Rb4K2Kr3Te3 in I4/mmm was studied in DFT-r2SCAN, where its E_f equals -0.89 eV per atom.

Within DFT-r2SCAN, α-Nb2C in Pnma is found to have an E_f of -0.59 eV per atom. In experiments on Nb2C (Co2N type), the formation enthalpy is -44.5 kcal/mol (298 K).

Within r²SCAN+rVV10, CsCu3S4 in P6/mmm is found to have an E_f of -0.43 eV per atom.

Ac2NiMnO6 in R-3 was studied in DFT-HSE06, where its E_f equals -2.68 eV per atom.

TlPoF5 in P1 was studied in DFT-r2SCAN, where its E_f equals -2.23 eV per atom.

LiFe2N2 in P-4m2 was studied in DFT-r2SCAN, where its E_f equals -0.09 eV per atom.

K2PtP2 in Cmcm was studied in DFT-r2SCAN, where its E_f equals -0.66 eV per atom.

BiFeO3 in P31c was studied in r²SCAN+U, where its E_f equals -1.48 eV per atom.

Within r²SCAN+rVV10, CsRbSn2O3 in R-3m is found to have an E_f of -1.62 eV per atom.

ReMn6Ir6 in P4/mmm was studied in DFT-r2SCAN, where its E_f equals -0.41 eV per atom.

Within r²SCAN+U, BiMnOsO6 in P312 is found to have an E_f of -1.50 eV per atom.

GdAuSc2O4 in P4/mmm was studied in DFT-PBE, where its E_f equals -2.79 eV per atom.

KCu3Te2 in C2/m was studied in DFT-r2SCAN, where its E_f equals -0.40 eV per atom.

MnTi2Cl6 in P-31m was studied in r²SCANh, where its E_f equals -1.87 eV per atom.

Within r²SCAN+rVV10, LaCCl in C2/m is found to have an E_f of -1.54 eV per atom.

MoIr2B2 in P63/mmc was studied in DFT-r2SCAN, where its E_f equals -0.12 eV per atom.

TiVMn in Imma was studied in DFT-r2SCAN, where its E_f equals -0.14 eV per atom.

Within DFT-PBE, Cs2HgS in Fm-3m is found to have an E_f of -0.70 eV per atom.

Within r²SCAN+U, BaFe2O4 in Cc is found to have an E_f of -2.11 eV per atom.

YRhSi3 in I4mm was studied in DFT-r2SCAN, where its E_f equals -0.80 eV per atom.

Within r²SCAN+U, FeOCl in Pmmn is found to have an E_f of -1.42 eV per atom. As measured, FeOCl (Pmmn) has a formation enthalpy of -408.4 kJ/mol (rhombic, 298 K).

AgCoCl2 in P-3m1 was studied in r²SCAN+rVV10, where its E_f equals -0.52 eV per atom.

PdUO4 in P-1 (no spin) was studied in DFT-r2SCAN, where its E_f equals -2.29 eV per atom.

ScRhSi in Pnma was studied in DFT-PBE, where its E_f equals -1.11 eV per atom.

ErSF in Pnma was studied in DFT-PBE, where its E_f equals -3.00 eV per atom.

Within r²SCAN+rVV10, P3BrCl14 in I4/m is found to have an E_f of -0.80 eV per atom.

HfTa2Ir2B2 in Cmmm was studied in DFT-r2SCAN, where its E_f equals -0.82 eV per atom.

Rb2NaFe3O6 in I212121 was studied in DFT-r2SCAN, where its E_f equals -1.75 eV per atom.

LaSb3F12 in P1 was studied in r²SCAN+D3, where its E_f equals -2.96 eV per atom.

Within r²SCAN+rVV10, K2SrCr2O8 in R-3m is found to have an E_f of -2.39 eV per atom.

Within r²SCAN+rVV10, Tl3VSe4 in I-43m is found to have an E_f of -0.63 eV per atom.

MnRe2O6 in C2/m was studied in r²SCAN+U, where its E_f equals -1.84 eV per atom.